First-principles data

Compound & Symmetry & Case & Functional & WF [eV] \\
\hline
rhombohedral RuPt$_2$Al$_4$(10$\bar{1}$1) surface & R$\bar{3}$m & slab thickness = 10.8 Å & r2SCAN+rVV10 & 4.50 \\